DFT results

optB88-vdW//r2SCAN+rVV10 gives the reaction O-H* + MoCl5 → O-MoCl4* + HCl at a full inhibitor layer of (dimethylamino)trimethylsilane (bound by SiMe3(NMe2) + H* → SiC3H9* + C2H7N; 3.1 per nm²), less one molecule per cell, on hydroxyl-covered (-111) face of monoclinic-phase HfO2 with 2.3 singly coordinated and 2.3 bridging OH species per nm² (1.31 nm² periodic slab model) (remark: not checked against measurements; the reference layer relaxed to a lower form) a reaction energy (from the separated reactants to the separated products) of -0.19 eV.

r2SCAN+rVV10 predicts that the reaction N-H* + RuCp2 → N-Ru(C5H5)* + CpH (RuCp2 = bis(cyclopentadienyl)ruthenium) on NH2-functionalized α-cristobalite SiO2(101) (4.9 groups nm⁻²) (1.63 nm² periodic slab model) (remark: not checked against measurements; the slab has a lower form; the surface is metastable, as it has a lower form) has a reaction energy (from the separated reactants to the adsorbed products) of 1.02 eV, a reaction energy (from the separated reactants to the separated products) of 2.28 eV and a desorption energy of the gaseous product of 1.26 eV.

rev-vdW-DF2//r2SCAN+rVV10 predicts that the reaction [C2H5S]* + MoCl5 → Cl* + [C2H5S]MoCl4* at a full inhibitor layer of ethanethiol (bound by EtSH → C2H5S* + ½ H2; 5.0 per nm²) on bare (100) face of TiN (1.78 nm² periodic slab model) (remark: not checked against measurements; other bonds change too) has a reaction energy (from the separated reactants to the separated products) of -0.18 eV.

rev-vdW-DF2//r2SCAN+rVV10 predicts that the reaction RuO4 → RuO3* + O* at a full inhibitor layer of 1-hexyne (bound by BuCCH → C6H9* + ½ H2; 6.3 per nm²), less one molecule per cell, on clean (0001) facet of Ru (1.57 nm² periodic slab model) (remark: not checked against measurements; the inhibitors move aside, over an unknown barrier) has a reaction energy (from the separated reactants to the adsorbed products) of -1.87 eV.

r2SCAN+rVV10 gives the reaction Ru(dmpd)2 → Ru(dmpd)* + dmpd* (Ru(dmpd)2 = bis(2,4-dimethylpentadienyl)ruthenium) on clean (111) facet of Cu (1.48 nm² periodic slab model) (remark: not checked against measurements) a reaction energy (from the separated reactants to the adsorbed products) of -1.30 eV.

RPBE//r2SCAN+rVV10 gives the reaction CH3S* + H2 → MeSH + H* at a full inhibitor layer of methanethiol (bound by MeSH → CH3S* + ½ H2; 8.1 per nm²) on clean (110) facet of W (1.48 nm² periodic slab model) (remark: r2SCAN+rVV10 missed its lab check on layers' densities and losses) a reaction energy (from the separated reactants to the adsorbed products) of 0.97 eV, a reaction energy (from the separated reactants to the separated products) of -0.41 eV and a desorption energy of the gaseous product of -1.38 eV.

HSE06-D3(BJ)//r2SCAN+rVV10 predicts that the reaction Si-H* + HfCp(NMe2)3 → Si-Hf(C5H5)(NMe2)2* + HNMe2 (HfCp(NMe2)3 = (cyclopentadienyl)tris(dimethylamido)hafnium) on hydrogen-terminated silicon (110) surface with one H atom on each topmost Si (1.25 nm² periodic slab model) (remark: not checked against measurements) has a reaction energy (from the separated reactants to the separated products) of -0.15 eV.

rev-vdW-DF2//r2SCAN+rVV10 gives the reaction [O]* + MoF6 → F* + [O]MoF5* at a full inhibitor layer of acetic acid (bound by AcOH → C2H3O* + O* + ½ H2; 3.9 per nm²) on clean (110) facet of Mo (1.54 nm² periodic slab model) (remark: not checked against measurements; other bonds change too; what leaves is a radical) a reaction energy (from the separated reactants to the separated products) of 3.80 eV.

HSE06-D3(BJ)//r2SCAN+rVV10 gives the reaction Ru(EtCp)* + H2 → RuH* + EtCpH on β-Si3N4(0001) with 6.0 OH and 6.0 NH per nm², carrying the product of O-H* + Ru(EtCp)(dmpd) → O-Ru(EtCp)* + Hdmpd (1.50 nm² periodic slab model) (remark: not checked against measurements; the reference surface relaxed to a lower form; the slab has a lower form) a reaction energy (from the separated reactants to the adsorbed products) of 0.17 eV.

optB88-vdW//r2SCAN+rVV10 predicts that the reaction [C4H10O3P]* + Ru(tmm)(CO)3 → [C4H10O3P]Ru(tmm)(CO)2* + CO (Ru(tmm)(CO)3 = tricarbonyl(trimethylenemethane)ruthenium) at a full inhibitor layer of butylphosphonic acid (bound by BuPO3H2 → PC4H10O3* + ½ H2; 5.4 per nm²), less one molecule per cell, on bare Co(0001) (1.47 nm² cell) (remark: not checked against measurements; other bonds change too) has a reaction energy (from the separated reactants to the separated products) of 2.60 eV.

HSE06-D3(BJ)//r2SCAN+rVV10 gives the reaction O-H* + HfCl4 → O-HfCl3* + HCl at a full inhibitor layer of 3-hexyne (bound by hexyne + H* → C6H11*; 2.8 per nm²), less one molecule per cell, on wz-CoO(0001) with 5.7 bridging OH nm⁻², as a model of the native oxide on cobalt (1.40 nm² periodic slab model) (remark: not checked against measurements) a reaction energy (from the separated reactants to the separated products) of -2.01 eV.